WZr4C5 in R-3m, +2% biaxial strain in (0001), no Poisson relaxation
functional: DFT-PBEsol
near-Fermi-level density of states (DOS, window half-width ≈ 0.2 eV): 0.246 states/eV per atom
E_strain: 17.93 meV/atom
mean in-plane stress (negative in compression): 11.53 GPa

ordered WSe1.5S0.5 in Cm, (100) in-plane biaxial strain of -3%
functional: r2SCAN+rVV10
remark: doubtful
conduction-band effective mass: 0.45 m0

ordered Sn0.4Ge0.3Si0.3 in Imm2, [001] axis strained uniaxially by +0.75%
functional: DFT-PBE
theoretical bandgap energy: 0.00 eV

ordered Mg0.6Zn0.4O in R-3m
functional: MACE-MPA-0 (machine-learned potential)
single-crystal elastic constant C44: 65.17 GPa

Fe2HfBaSi2 in P4mm
functional: DFT-PBE
single-crystal elastic constant C33: 69.54 GPa
single-crystal elastic constant C44: 23.07 GPa

ordered Na0.5Li0.5O in P63/mmc
functional: DFT-PBEsol
remark: doubtful
m_h* (harmonic average over directions): 2.226 m0

NbWAs2P2 in Cm, +3% uniaxial strain along [001], other dimensions held
functional: DFT-PBEsol
theoretical bandgap energy: 0.00 eV

ordered Hf0.5Zr0.5O2 in Cmmm, [100] axis strained uniaxially by +1%
functional: DFT-PBEsol
theoretical minimum direct band gap: 3.558 eV

In2PAs in P-4m2
functional: SevenNet-l3i5+D3(BJ) (machine-learned potential)
remark: without LO-TO splitting
maximum zone-center phonon frequency (no LO-TO splitting): 320 cm-1

Sc2YN3 in Cmcm, [010] axis strained uniaxially by -2.25%
functional: DFT-PBE
m_h* (harmonic average over directions): 0.351 m0
E_strain: 1.707 meV/atom
applied uniaxial stress (σ > 0 for tension): -1.556 GPa

ordered MgS0.5Te0.5 in P-6m2, in the unit cell of Fe2STe
functional: DFT-PBE
average nearest-neighbor distance: 2.537 Å
Mg-site bond length averaged over the 7 nearest neighbours: 2.559 Å

Ge4N4OS in Cm, [010] axis strained uniaxially by +2%
functional: DFT (LDA)
volume per atom: 14.4 Å³ per atom

LiNbO3-type ZnGeO3, +2% biaxial strain in (0001), no Poisson relaxation
functional: PBE+D3
remark: doubtful
m_h* (harmonic average over directions): 3.465 m0

TiZrCa2O6 in P4/mmm
functional: DFT-r2SCAN
lowest Γ-point phonon frequency excluding acoustic modes (imaginary reported as negative): -200.3 cm-1

Nb2ZrCN2 in P3m1
functional: SCAN
near-Fermi-level density of states (DOS, window half-width ≈ 0.2 eV): 0.406 states/eV per atom

Ga2In4N3As3 in Cm
functional: DFT-PBEsol
remark: doubtful: it includes the strain energy of another functional's geometry
heat of formation: 0.00 eV atom⁻¹